First-principles data

According to r²SCAN, ErSc3O6 (Ibca) has a volumetric mass density of 5.30 g/cm3 and an energy relative to competing phases of 20 meV atom⁻¹.
In experiments on LaIrAs (I41md), the superconducting temperature is 3.1 K. According to anisotropic Eliashberg theory in PBEsol, the lanthanum iridium arsenide LaIrAs (I41md, No. 109) has a superconducting transition temperature from anisotropic Eliashberg theory of 4.7 K.
At the r²SCAN level, the lithium tin arsenide LiSn2As2 (R-3m, No. 166) shows a photon-energy span of the optically clear window above the lowest-lying plasmon mode of 0.06 eV, a photon-energy span of the hyperbolic band of 0.00 eV, a CIELAB chroma C*ab of 3, a lightness index L* of 71, a CIELAB a* of -1 and a b* color value (+ yellow, − blue) of -3.
According to r²SCAN, Sc6N2H7 (P-31m, No. 162) has an intrinsic (phonon-limited) resistivity along the easy transport direction at 300 K of 37.70 μΩ cm, an electrical resistivity anisotropy ratio (max/min) of 1.50, a Ziman resistivity ρe-ph at T = 77 K (r²SCAN) of 3.44 μΩ cm, a r2SCAN relative temperature coefficient of the electron-phonon resistivity, d(ln ρ)/dT, at 300 K of 0.47 % per K, a Drude relaxation time at 300 K (r2SCAN) of 19.2 fs and a r2SCAN plasma frequency of 2.29 eV.
At the r²SCAN+rVV10 level, HfP2S7 (C2, No. 5) shows a formation energy of -0.7 eV per atom.
When Sb2Te3 (tetradymite, R-3m) is measured, the density is 6.44 g/cm³. According to rev-vdW-DF2, Sb2Te3 (R3m) has a volumetric mass density of 6.25 g/cm3.
According to HSE06, CsClF2 (Pnma, No. 62) (remark: without LO-TO splitting) has a maximum zone-center phonon frequency (no LO-TO splitting) of 537 cm^-1.
According to DD-r²SCANH with spin-orbit coupling, Zn(OH)Br (Pna21) has a calculated bandgap of 6.2 eV.
According to r²SCAN, the lead titanium oxide Pb2TiO4 (Imm2, No. 44) has a formation energy of -2.1 eV per atom.
According to PBEsol, the Li-Zn-Al compound Li2ZnAl (F-43m, No. 216) has an ω_log of 23.2 meV and a product λ⟨ω²⟩ of EPC constant and mean square phonon frequency of 266 meV².
At the r²SCAN+rVV10 level, the lutetium rhodium iridium boride LuRhIr2B2 (Cmmm, No. 65) shows a current spin polarization P (majority minus minority) of 0.0 %, a √⟨v_F²⟩ of 5.81 10⁵ m/s, a minimum plasma frequency over all directions of 2.97 eV, a ρλ product of 15.1 10⁻¹⁶ Ω m², a resistivity–mean free path product along the most favorable axis of 7.8 10⁻¹⁶ Ω m² and a ρλ along the worst axis of 30.8 10⁻¹⁶ Ω m².
When CsBaI3 (phase not stated) is measured, the density is 4.8 g/cm³ (single crystal, Eu-doped). According to r²SCAN+rVV10, CsBaI3 (Pnma) has a volumetric mass density of 4.54 g/cm3, an energy relative to competing phases of 25 meV atom⁻¹ and a cohesive energy per atom of 3.44 eV per atom.
At the PBEsol, at 300 K with vibrations level, HoTa4C5 (I4/m) shows an atomic volume at 300 K with phonon contributions (PBEsol) of 11.64 Å³ per atom.
At the r²SCAN+U+rVV10 level, Cs2MnBr6 (Fm-3m) shows a V/N of 33 Å³ per atom.
According to r²SCAN+rVV10, the Zr-Ir-Sn compound ZrIrSn (P-62m, No. 189) has a volumetric mass density of 11.66 g/cm3, an energy relative to competing phases of 19 meV atom⁻¹, a cohesive energy per atom of 6.51 eV per atom and a D(EF) of 0.15 per eV per atom.
At the r²SCAN+rVV10 level, KMgBr2Cl (Cmcm) (remark: without LO-TO splitting) shows a maximum zone-center phonon frequency (no LO-TO splitting) of 275 cm^-1.